DFT results

Task: estimate the HISS result for Ge5 Sn3 [I-42m].
Answer: mean density of states in a window of roughly ±0.4 eV centred on E_F 0.362 states/eV per atom

Q: What does DFT (r2SCAN) give for In1 Nb1 Ti2 [Cmmm]?
A: The mean density of states in a window of roughly ±0.4 eV centred on E_F is 1.021 states/eV per atom.

Q: What does r2SCAN+SOC give for Cr3WSb8 [P422]?
A: The mean density of states in a window of roughly ±0.4 eV centred on E_F is 0.511 states/eV per atom, the highest spin magnetic moment among all atomic sites is 3.800 μ_B and the maximum on-site orbital magnetic moment (absolute value) is 0.042 μ_B.

Task: estimate the hybrid DFT (HSE06) result for Mo1 P1 [P-6m2].
Answer: mean density of states in a window of roughly ±0.4 eV centred on E_F 0.311 states/eV per atom